First-principles data

LAK on r²SCAN geometries run on amorphous indium gallium zinc oxide with an atomic ratio of In:Ga:Zn = 2:1:2, In atom (neighbours O at 2.10, 2.11, 2.11, 2.14 and 2.28 Å; nearest metal Zn at 3.11 Å; 4.27 Å from the defect) at interstitial H (charge 0; as H on metal; nearest metals Zn at 1.7 Å, In at 2.0 Å, Zn at 3.1 Å, In at 3.2 Å and Ga at 3.3 Å) (remark: a learned potential made the glass; the structure isn't a minimum in HSE06; the isotropic part lacks core polarization; this form is never the stable one in HSE06) finished: isotropic hyperfine constant A_iso of ¹¹⁵In = -101 MHz, ¹¹⁵In A-tensor principal value (smallest by absolute value) = -99.0 MHz, second-strongest principal hyperfine coupling to the indium-115 nucleus = -102 MHz, A_max(¹¹⁵In) (hyperfine principal value of largest magnitude) = -102 MHz
transition-state theory on r²SCAN+rVV10 run on amorphous SiO2 with a methylated surface, used as a model of SiOCH, having 2.8 Si-CH3 and 1.4 OH per square nanometer, reaction O-[C4H12NSi]* + MoO2Cl2 → O-MoOCl2(O[C4H12NSi])* at a full inhibitor layer of bis(dimethylamino)dimethylsilane (bound by SiMe2(NMe2)2 + H* → SiC4H12N* + C2H7N; 0.7 per nm²), 1.45 nm² surface unit cell, gas-phase pressure of 10 Pa (remark: not checked against measurements; from a constrained structure, not a true saddle; one patch of a glass that a learned potential made; the slab may have a lower form; with estimated vibrations) finished: log10 of the forward prefactor in s⁻¹ at 400 °C, with the adsorbed state as the initial state = 12.5, log10[k(400 °C)/s⁻¹] for the adsorbed precursor state reacting = 0.6